crystal, symmetry, system, functional, remark, result
NbS2, -, freestanding sheet, PBE, -, electronic DOS in a window of about ±0.2 eV centered on the Fermi energy 0.634 states/eV per atom
MnP-type NiGe, -, [010]–[001] shear strain: +4.5%, RPBE, -, electronic DOS in a window of about ±0.2 eV centered on the Fermi energy 0.305 states/eV per atom
Ni3Pt3Fe2, P4mm, -, PBEsol, -, electronic DOS in a window of about ±0.2 eV centered on the Fermi energy 0.937 states/eV per atom; degree of spin polarisation around EF -54.37 %; maximum site-projected spin moment 3.025 Bohr magnetons
Ru2WTa, Pmmm, P = 5 GPa, PBEsol, -, electronic DOS in a window of about ±0.2 eV centered on the Fermi energy 1.029 states/eV per atom; average vF 4.349 10⁵ m/s
hcp Ag, -, "biaxial ε∥ = +0.75%, (0001) plane", AM05, -, electronic DOS in a window of about ±0.2 eV centered on the Fermi energy 0.296 states/eV per atom; average vF 13.02 10⁵ m/s
ReSSe, P63mc, at 4 GPa, LDA, "doubtful: the k-mesh, or the interpolation on it, may be too coarse", electronic DOS in a window of about ±0.2 eV centered on the Fermi energy 0.663 states/eV per atom
NiAs-type SnPt, -, -2% [1-100] uniaxial strain, PBEsol, -, electronic DOS in a window of about ±0.2 eV centered on the Fermi energy 0.365 states/eV per atom; average vF 9.655 10⁵ m/s; strain energy per atom 1.754 meV/atom; uniaxial normal stress (compression negative) -1.582 GPa
Mo, Fm-3m, -, TPSS, -, electronic DOS in a window of about ±0.2 eV centered on the Fermi energy 1.242 states/eV per atom; average vF 5.459 10⁵ m/s